DFT results

[PW91] MnNbAs2 (P-3m1): density of electronic states g(E) within roughly 0.2 eV on either side of the Fermi level = 0.613 states/eV per atom, mean Fermi speed = 2.996 10⁵ m/s, spin polarization near the Fermi level = -22.83 %, highest spin moment of any atom = 2.239 μ_B
[PET-OMat-S (machine-learned potential)] TeCrO₆ (P4cc), under 2.5 GPa pressure: atomic volume = 12 A^3/atom
[PBE+D3(BJ)] BiSb₃Se₃Te₃ (R3m), (001)-plane biaxial strain: +0.8%: atomic volume = 29 A^3/atom
[DFT-PBEsol] W2NbCN2 (Pm): calculated density = 12.61 g/cm^3, average nearest-neighbor distance = 2.040 Å, a = 5.059 Å, b = 2.862 Å, c-axis lattice parameter = 5.206 Å, conventional unit cell angle β = 119.0 °